an O vacancy in amorphous In2O3, 180-atom sample no. 2 by HISS + transition-state theory with r2SCAN prefactors (remark: a learned potential made the glass; not checked against measurements; corrected for the glass's own relaxation) → activation energy of diffusion for the defect in the +2 charge state, 100–400 °C 1.01 eV, log₁₀(D₀ / cm² s⁻¹) for charge state +2, 100–400 °C -1.4
SiHMe3 adsorbed on α-quartz SiO2(0001) with 9.7 geminal silanols per nm², adsorbed without dissociation, 0.70/nm² by r2SCAN+rVV10 → shortest nonbonded H···Si distance between adsorbate H and surface Si 3.04 Å
H + TiI4 → HI + TiI3 (abstraction, gas phase) by CCSD(T)//ωB97X-D3(BJ) (remark: the same calculation in ωB97M-V missed its lab check on activation energies; its basis overbinds saddles with such heavy atoms, so the barrier is probably too low) → doublet TS enthalpy relative to isolated reactants (T = 298 K) -0.7 kJ/mol
reaction Ru(CH2CHCHCH2)(PhEt)* → Ru(cyclo[C(CHCH3)CHCHCHCHCH])(CH2CHCHCH2)* + H* on Ru(0001) precovered with 0.6 PhEt per nm², 1.59 nm² cell, PhEt: ethylbenzene by harmonic transition-state theory on RPBE//rev-vdW-DF2 (remark: may be too fast, as any rise to the separated fragments isn't counted; the reactant is unbound in this method, so this means little) → log10 k_fwd (s⁻¹) at 200 °C 9.9, log10 k_fwd (s⁻¹) at 300 °C 10.5, log10 k_fwd (s⁻¹) at 400 °C 10.9
gaseous SnMe2Br, name: bromodimethyltin by ωB97X-D3(BJ) → Hirshfeld charge on Sn 0.41 e, sum of Hirshfeld atomic charges within each CH3 ligand -0.09 e, Hirshfeld charge on Br -0.23 e, spin population (Hirshfeld) of the tin atom 0.66, spin population (Hirshfeld) of each Me ligand 0.12, spin population (Hirshfeld) of the bromine atom 0.09
sphalerite-structure AlN:(Zn,V) with 4.17 at.% Zn and 2.08 at.% V relative to all cations, cell and ions relaxed to zero stress, single Al45Zn2VN48 SQS cell by r2SCAN (remark: the same calculation in HSE06 missed its lab check) → calculated band gap E_g (counting any defect levels) 0.77 eV
low-density a-InGaZnO4 containing one V_O, ρ = 5.24 g cm⁻³, 168-atom supercell, sample 4 by HSE06 + transition-state theory with r2SCAN prefactors (remark: a learned potential made the glass; not checked against measurements) → activation energy of diffusion for the defect in the +2 charge state, 100–400 °C 1.70 eV, log₁₀(D₀ / cm² s⁻¹) for charge state +2, 100–400 °C -2.8
intralayer interstitial S_i in unsupported monolayer GaS by HSE06 (remark: such sites, shapes and spins missed their lab check) → net spin magnetic moment (q = +2) 0.0 μ_B, net spin magnetic moment (q = +1) 1 μ_B, net spin magnetic moment (q = 0) 0.0 μ_B, net spin magnetic moment (q = -1) 1 μ_B, net spin magnetic moment (q = -2) 0.0 μ_B
interstitial C at the coincidence interface of Al3Sc(111) with Ti(0001), one solute atom per 0.87 nm², matched at 1:4 surface cells, rotated by 0°, Ti strained by -1.6% and -1.6% by PBEsol (remark: the same calculation in r2SCAN missed its lab check; an idealized interface, with no sites tried inside the Ti; a lower, rearranged form isn't counted; the conductor would break within itself first) → Δ(2γ_int) per solute atom in the Rice-Wang model, solute on the Al3Sc fracture surface (negative = embrittling) 0.79 eV
gas-phase reaction ZrCl2(OiPr)2 → ZrCl(OiPr)2 + Cl by a collision-limit estimate on ωB97M(2)//PBE0-D3(BJ) (remark: not checked against measurements) → upper-bound log10 k(p→∞) at 200 °C, with k in s⁻¹ -37.6, upper-bound log10 k(p→∞) at 300 °C, with k in s⁻¹ -28.1, upper-bound log10 k(p→∞) at 400 °C, with k in s⁻¹ -21.3
reaction Ti(N(CH3)2)Cp(NH)* → TiCp(NH)* + N(CH3)2* on N/Ti-terminated TiN(100) by rev-vdW-DF2 (remark: this method missed its lab check) → forward activation barrier from the adsorbed reactant 1.79 eV
antipolar orthorhombic (Pbca) Hf0.5Zr0.5O2 with V on 12.5% of the cation sites and compensating vacancies on 3.12% of the cation sites, stress-free, one quasi-random Zr14Hf13V4O64 cell by r2SCAN+rVV10 (remark: not checked against measurements) → relative energy with respect to the ferroelectric Pca2_1 phase 26.2 meV per formula unit
OH-terminated m-ZrO2(-111) (4.5 bridging OH nm⁻²), reacted HfCp(NMe2)3 (turned into C11H24HfN3 (with H from the slab, on O)), adsorbate coverage of 0.75 per nm² by r2SCAN on r2SCAN+rVV10 geometries (remark: other products may be lower) → ΔE_vac (adsorbate-covered minus adsorbate-free surface) -0.43 eV
diamond cubic Si, Al(i), ground-state structure at each charge state q by HSE06 → charge-state +2 relaxation volume, Fermi level pinned to the valence band edge 12.4 Å³, trace of the relaxation volume tensor for q = +2, E_F at the CBM 6.7 Å³, sensitivity of the defect formation energy to biaxial tensile strain in the (001) plane, charge state +2, electron chemical potential at the VBM -95 meV/%, linear coefficient of E_f(ε) for uniaxial stress in the [110] direction, ε > 0 in tension, charge state +2, ε_F at the VBM -45 meV/%
CH3C(CH)CH3* on Al/Co-terminated CoAl(110) by RPBE//rev-vdW-DF2 (remark: the same calculation in rev-vdW-DF2 missed its lab check) → formation energy relative to CH4(g) and H2(g) 4.04 eV
clean InN(11-20) surface, reaction Mg (adatom) + In (top layer) → Mg (top layer) + In (adatom) (an adatom's exchange into the top layer), 1.40 nm² slab cell by HSE06-D3(BJ)//r2SCAN+rVV10 (remark: not checked against measurements) → E_act 0.60 eV, energy barrier of the reverse step 1.78 eV